Simulation summary

WMo3Se2Te6 [Pm], sheet, 1 layer / r2SCAN meta-GGA / electronic DOS in a window of about ±0.2 eV centered on the Fermi energy: 0.205 states/eV per atom
BaCu2As2 [I4/mmm] / PBE+D3(BJ) / electronic DOS in a window of about ±0.2 eV centered on the Fermi energy: 0.439 states/eV per atom